Simulation summary

HfYC<sub>4</sub> in #47 by revPBE => density of electronic states g(E) within roughly 0.2 eV on either side of the Fermi level 0.203 states/eV per atom
A15 V3Si in Pm-3n by DFT-LDA => density of electronic states g(E) within roughly 0.2 eV on either side of the Fermi level 1.519 states/eV per atom